DFT results

| Crystal | Symmetry | System | observed | Theory | Remark | Result |
|---|---|---|---|---|---|---|
| magnesium aluminate spinel | Fd3̄m, No. 227 | under biaxial strain of -1% in the (001) plane | - | PET-OMat-S (machine-learned potential) | - | E(ε) − E(0) 1.636 meV atom⁻¹; average in-plane normal stress (+ tensile, − compressive) -2.668 GPa |
| AgIn | P6̄m2, No. 187 | uniaxial strain ε = +2.25% along [112̄0] | - | RPBE | - | density of electronic states g(E) within roughly 0.2 eV on either side of the Fermi level 0.319 states/eV per atom; mean carrier speed at the Fermi energy 11.07 10⁵ m/s; E(ε) − E(0) 1.163 meV atom⁻¹; stress along the uniaxial loading direction (positive for tension) 0.575 GPa |
| NbO₈ScSi₂ | I4̄m2, No. 119 | - | - | MACE-MPA-0+D3(BJ) (machine-learned potential) | - | C44 83.44 GPa; Hill-averaged Poisson ratio 0.311; longitudinal sound velocity v_l (polycrystalline) 8.902 km s⁻¹; transverse wave speed c_T in a polycrystalline solid 4.662 km s⁻¹; elastic-constant Debye temperature T_D 705.5 K |
| theta-alumina | - | - | Al2O3 (corundum, R-3c): formation enthalpy -1675.7 kJ/mol (single crystal, 298.15 K, combustion calorimetry) | LAK | doubtful: it includes the strain energy of another functional's geometry | formation energy per atom -3.3 eV per atom |
| CdHf₂ | I4/mmm, No. 139 | - | - | PBEsol | - | formation energy per atom -0.1 eV per atom |
| rock salt calcium telluride | - | under uniaxial strain of +2% in the [001] direction, other dimensions fixed | - | WC | - | E(ε) − E(0) 3.338 meV atom⁻¹; stress along the uniaxial loading direction (positive for tension) 1.653 GPa |
| AgInBi2 | P-6m2 | - | - | LDA | doubtful | density of electronic states g(E) within roughly 0.2 eV on either side of the Fermi level 0.565 states/eV per atom |
| aluminum monoxycarbide | P6̄m2, No. 187 | under 9 GPa pressure | - | PBE0@PBE | - | theoretical minimum direct band gap 3.914 eV |
| TaTiW₂ | Pmmm, No. 47 | - | - | PET-OMAD-S (machine-learned potential) | without LO-TO splitting | top zone-centre optical mode 282 cm⁻¹ |
| ordered Ga₀.₅Al₀.₅P | R3m, No. 160 | -3.6% biaxial (0001) strain at constant perpendicular cell length | - | CHGNet 0.3.0 (machine-learned potential) | - | E(ε) − E(0) 29.26 meV atom⁻¹; average in-plane normal stress (+ tensile, − compressive) -7.124 GPa |
| monoclinic WO3 | P21/c | +4.5% biaxial strain in the (001) plane, other dimensions held | - | PET-OMat-S (machine-learned potential) | doubtful | E(ε) − E(0) 56.72 meV atom⁻¹; average in-plane normal stress (+ tensile, − compressive) 10.70 GPa |
| F₂STa | P4/mmm, No. 123 | under biaxial strain of +1% in the (001) plane | - | r²SCAN | - | density of electronic states g(E) within roughly 0.2 eV on either side of the Fermi level 0.478 states/eV per atom; mean carrier speed at the Fermi energy 4.927 10⁵ m/s |
| MoSi2-type AlAu₂ | - | under 16 GPa pressure | - | EAM (force field) | - | V/N 15 Å^3/atom |
| ordered CuGa₀.₅In₀.₅O₂ | P3̄m1, No. 164 | - | - | LDA (VWN) | - | electron band mass 0.47 m_0 |
| ordered IrNiSi₀.₅Ge₁.₅ | Pm, No. 6 | under 8 GPa pressure | - | TPSS | - | theoretical energy gap 0.0 eV |
| wurtzite indium arsenide | - | - | InAs (phase not stated): bulk modulus 57.9 GPa (293 K, from single-crystal elastic constants) | LDA | - | B_0 60 GPa |